First-principles data

With DFT-HSE06, we obtain for AGS (No. 156) (-3% uniaxial strain along [11-20]) (remark: doubtful: the cells may differ in a second way, such as a distortion that only some of them made, so their differences needn't come from the stated change) an electron band mass of 0.17 m_0.
Calculations on SnAuYS3 (No. 63) (+0.75% biaxial strain in the (001) plane) with DFT-PBEsol yield an electron band mass of 0.36 m_0.
With DFT-HSE06, we obtain for beryllium telluride (No. 216) (+1.6% biaxial strain in the (111) plane, other dimensions held) an electron band mass of 0.35 m_0.
With DFT-r2SCAN, we obtain for Zn2Mg2SSe3 (No. 160) (on the lattice of Cd2Zn2SSe3) an electron band mass of 0.18 m_0.
Calculations on silver(I) dicyanamide (No. 62) (+1.5% biaxial strain in the (001) plane) with DFT-PBEsol (remark: doubtful) yield an electron band mass of 0.67 m_0.
Calculations on GeBi4S7 (No. 8) with rev-vdW-DF2 yield an electron band mass of 0.21 m_0.
Calculations on Al5GaSbAs5 (No. 25) (+3% shear strain between [100] and [010]) with rMS-RPBEl yield an electron band mass of 0.19 m_0.
Calculations on AlAgBaF6 (No. 149) with DFT-PBEsol yield an electron band mass of 0.59 m_0.
Calculations on C2N2Te (No. 64) (at 4.5 GPa) with HLE16 yield an electron band mass of 1.34 m_0.
Calculations on C4H11NO2S (No. 31) with rVV10 yield an electron band mass of 0.98 m_0.
With DFT-HSE06, we obtain for In4SnS4 (Pa-3) (on the lattice of In4SnSe4) an electron band mass of 0.17 m_0.
With DFT-r2SCAN, we obtain for Al2Ga5InP2As6 (No. 42) an electron band mass of 0.10 m_0.
Calculations on diantimony trioxide (No. 11) (at 4 GPa) with LDA (VWN) yield an electron band mass of 0.64 m_0.
Calculations on Mg4S2SeTe (No. 115) with DFT-HSE06 yield an electron band mass of 0.26 m_0.
With DFT-HSE06, we obtain for Ga5InP2As4 (No. 6) (+2.4% biaxial strain in the (001) plane) an electron band mass of 0.06 m_0.
With MS-PBEl, we obtain for Pd2GeS6 (No. 12) an electron band mass of 0.83 m_0.
Calculations on HfTi2SnS8 (P3m1) (at 1 GPa) with rVV10 (remark: doubtful: the gap is so narrow that the bands may be inverted) yield an electron band mass of 1.05 m_0.
Calculations on PtCaO3 (No. 182) with DFT-r2SCAN (remark: doubtful) yield an electron band mass of 1.79 m_0.
Calculations on cadmium aluminum oxide (No. 11) (+2% biaxial strain in the (001) plane) with DFT-PBEsol yield an electron band mass of 0.33 m_0.
With DFT-PBEsol, we obtain for Al3N2As (Cmc21) (+2.25% biaxial strain in the (001) plane, other dimensions held) an electron band mass of 0.33 m_0.
When unstrained Si (phase not stated) is measured, the electron mass is 0.19 m_e (smallest effective mass). With GFN1-xTB (tight binding), we obtain for hexagonal diamond Si (P63/mmc) (+2.25% shear strain between [0001] and [1-100]) (remark: doubtful) an electron band mass of 0.34 m_0.
With DFT-r2SCAN, we obtain for copper(II) tantalate (No. 113) an electron band mass of 1.49 m_0.
Calculations on PbZrMg2O6 (No. 146) (+3% biaxial strain in the (0001) plane) with DFT-PBEsol yield an electron band mass of 0.47 m_0.
Calculations on GaIn3Se3S (No. 160) (+1.2% shear strain between [11-20] and [0001]) with vdW-DF2 yield an electron band mass of 0.08 m_0.
Calculations on Lu2C3N6 (No. 12) with DFT-r2SCAN yield an electron band mass of 0.76 m_0.
When unstrained CdF2 (Fm-3m) is measured, the electron mass is 0.4 m_e. Calculations on cadmium(II) fluoride (No. 62) (+3% biaxial strain in the (010) plane) with DFT-PBEsol yield an electron band mass of 0.32 m_0.
Calculations on copper(I) dicyanamide (No. 63) (+3.6% shear strain between [001] and [100]) with r2SCAN+D3(BJ) yield an electron band mass of 0.37 m_0.
With DFT-r2SCAN, we obtain for Sc2MgSiS6 (No. 148) an electron band mass of 0.81 m_0.
Calculations on rhombohedral lanthanum aluminum oxide (+3% shear strain between [0001] and [11-20]) with DFT-PBEsol yield an electron band mass of 0.61 m_0.
With rVV10, we obtain for CClSb (No. 107) (at 1.5 GPa) an electron band mass of 0.74 m_0.
Calculations on C10H4Cl2N2S (No. 2) (at 6 GPa) with DFT-r2SCAN (remark: doubtful) yield an electron band mass of 1.34 m_0.
With HSE06+D3(BJ), we obtain for C6H9InF3NO (No. 14) (remark: doubtful) an electron band mass of 8.78 m_0.